Computed values

DFT (r2SCAN) gives the F_C–P_Si pair in 4H-SiC in P6₃mc (most stable geometry for each charge state) (remark: not checked against measurements) a transition level above valence band (+1/0) of 2.13 eV, a pressure coefficient of the transition level's height above the valence band (+1/0) of 0 meV/GPa and a pressure coefficient of the transition level's depth below the conduction band (+1/0) of 3 meV/GPa. r2SCAN with HSE06 band edges predicts that the point defect P_O in cuprite Cu₂O (remark: spin-orbit coupling matters here, and is left out; the carriers probably lie mostly on the host's atoms; this method missed its lab check) has a transition level above valence band (0/-1) of 1.14 eV and a transition level below conduction band (0/-1) of 0.90 eV. r2SCAN+rVV10 with HSE06 band edges + a hydrogenic model with r2SCAN's band mass predicts that the point defect K_Sn in alpha-SnO (remark: an unsure finite-size correction; this method missed its lab check) has a transition level above valence band (0/-1) of 0.11 eV and a transition level below conduction band (0/-1) of 0.16 eV. DD-RSH-CAM gives the point defect Zr_Si in Si (remark: not converged with the cell's size; less sure for a partly filled d or f shell; a charge may not be stable) a transition level above valence band (+2/+1) of 0.01 eV, a transition level below conduction band (+2/+1) of 1.08 eV, a transition level above valence band (+1/0) of 0.14 eV and a transition level below conduction band (+1/0) of 0.95 eV. DD-r2SCAN gives a vacancy of Si in β-Si3N4 in P63/m (net spin 2 μB at charge 0 and 1 μB at charge -1) a transition level above valence band (0/-1) of 1.83 eV and a transition level below conduction band (0/-1) of 5.12 eV. rev-vdW-DF2 gives Zn on Sn's site in free-standing monolayer 1T-SnSe2 (remark: a shallow level, mostly set by the cell's size; depends on the cell's size; the same atoms are lower as another defect; such values missed their lab check) a transition level above valence band (+2/+1) of -0.16 eV, a transition level below conduction band (+2/+1) of 0.87 eV and a transition level relative to the vacuum level (+2/+1) of -6.33 eV. hybrid DFT (HSE06) gives the point defect W_Al in cubic AlP (remark: spin-orbit coupling matters here, and is left out; less sure for a partly filled d or f shell; a charge may not be stable) a transition level above valence band (+2/+1) of 0.04 eV, a transition level below conduction band (+2/+1) of 2.25 eV, a transition level above valence band (0/-1) of 2.24 eV and a transition level below conduction band (0/-1) of 0.04 eV. G₀W₀@r2SCAN + r2SCAN+rVV10 relaxation energies predicts that the point defect Pt_In in InP (remark: spin-orbit coupling matters here, and is left out; less sure for a partly filled d or f shell; not converged with the cell's size; not checked against measurements) has a transition level above valence band (+1/0) of 0.45 eV. r2SCAN+rVV10+SOC gives Re substitutional at the S site of freestanding single-layer 2H-MoS₂ (remark: such values missed their lab check) a transition level above valence band (+1/0) of 0.01 eV, a transition level below conduction band (+1/0) of 1.72 eV, a transition level relative to the vacuum level (+1/0) of -6.12 eV, a transition level above valence band (0/-1) of 1.90 eV, a transition level below conduction band (0/-1) of -0.17 eV and a transition level relative to the vacuum level (0/-1) of -4.23 eV. hybrid DFT (HSE06) gives the point defect Er_Zr in ZrO₂ in Pca2₁ (remark: the host's gap may be too narrow; not checked against measurements; 4f levels left out) a transition level above valence band (+1/-1) of 0.86 eV and a transition level below conduction band (+1/-1) of 4.67 eV. rev-vdW-DF2 gives O₂ substituting for Se in freestanding single-layer InSe (remark: such values missed their lab check) a transition level above valence band (0/-2) of 2.06 eV, a transition level below conduction band (0/-2) of -0.60 eV and a transition level relative to the vacuum level (0/-2) of -4.10 eV. r2SCAN+rVV10 with HSE06 band edges gives the point defect Sn_B in hexagonal BN (remark: the host's gap may be too narrow; this method missed its lab check) a transition level above valence band (+1/0) of 2.23 eV, a transition level below conduction band (+1/0) of 3.29 eV, a transition level above valence band (0/-1) of 2.72 eV and a transition level below conduction band (0/-1) of 2.79 eV. G₀W₀@r2SCAN + r2SCAN relaxation energies gives interstitial Cr in cubic BAs in F-43m (remark: a lower state may be missing; less sure for a partly filled d or f shell; not converged with the cell's size; not checked against measurements) a transition level above valence band (+1/0) of 0.73 eV. hybrid DFT (HSE06) gives the point defect S_O in bixbyite Sc₂O₃ (remark: an unsure finite-size correction; the host's gap may be too narrow) a transition level above valence band (+6/+4) of 0.98 eV and a transition level below conduction band (+6/+4) of 4.74 eV. hybrid DFT (HSE06) predicts that Pd substitutional at the Te site of freestanding single-layer 2H-MoTe₂ (remark: the defect holds the carrier little better than the perfect sheet does; such values missed their lab check) has a transition level above valence band (-1/-2) of 1.89 eV, a transition level below conduction band (-1/-2) of -0.32 eV and a transition level relative to the vacuum level (-1/-2) of -3.33 eV. G₀W₀@r2SCAN + r2SCAN+rVV10 relaxation energies predicts that Sn on Se's site in 2H-WSe2 in P63/mmc (remark: not converged with the cell's size; not checked against measurements) has a transition level above valence band (-1/-2) of 1.12 eV. HSE06 + a hydrogenic model with r2SCAN's band mass gives Y on Cd's site in zinc-blende CdS in F-43m (remark: this method missed its lab check) a transition level above valence band (+1/0) of 2.08 eV and a transition level below conduction band (+1/0) of 0.03 eV. hybrid DFT (HSE06) predicts that an isolated Pt adatom on a free-standing β-As monolayer (remark: depends on the cell's size; the same atoms are lower as another defect; such values missed their lab check) has a transition level above valence band (+1/0) of -0.09 eV, a transition level below conduction band (+1/0) of 2.36 eV and a transition level relative to the vacuum level (+1/0) of -5.95 eV. DD-RSH-CAM predicts that K on Si's site in GeSi3 in P-4m2 (an ordered alloy, on the 2g site with 2 Si + 2 Ge neighbours at a mean 2.38 Å) (remark: a charge may not be stable; this method missed its lab check) has a transition level above valence band (0/-2) of 0.86 eV and a transition level below conduction band (0/-2) of 0.04 eV. r2SCAN+rVV10 predicts that H_ad on free-standing ML MoSi₂N₄ (remark: a shallow level, mostly set by the cell's size; depends on the cell's size; one charge is never the lowest in HSE06 (negative U); such values missed their lab check) has a transition level above valence band (+1/0) of 1.37 eV, a transition level below conduction band (+1/0) of 0.53 eV and a transition level relative to the vacuum level (+1/0) of -4.10 eV. r2SCAN with HSE06 band edges gives S on O's site in HfSiO4 in I41/amd (remark: the host's gap may be too narrow; the carriers probably lie mostly on the host's atoms) a transition level above valence band (0/-2) of 6.05 eV and a transition level below conduction band (0/-2) of 1.19 eV. r2SCAN with HSE06 band edges predicts that the point defect Agᵢ in sinoite (Si₂ON₂) (remark: a lower state may be missing; less sure for a partly filled d or f shell; the carriers may be the host's own; the host's gap may be too narrow) has a transition level above valence band (+1/-1) of 4.96 eV and a transition level below conduction band (+1/-1) of 1.65 eV. dielectric-dependent range-separated hybrid r2SCAN gives intralayer Mo interstitial in free-standing monolayer 2H-MoSe₂ (remark: the same atoms are lower as another defect; such values missed their lab check) a transition level above valence band (+1/0) of 0.89 eV, a transition level below conduction band (+1/0) of 1.55 eV, a transition level relative to the vacuum level (+1/0) of -5.10 eV, a transition level above valence band (0/-1) of 1.96 eV, a transition level below conduction band (0/-1) of 0.47 eV and a transition level relative to the vacuum level (0/-1) of -4.02 eV. r2SCAN with HSE06 band edges gives interstitial H in wurtzite BeO in P63mc (remark: the host's gap may be too narrow) a transition level above valence band (+1/-1) of 5.54 eV and a transition level below conduction band (+1/-1) of 4.03 eV.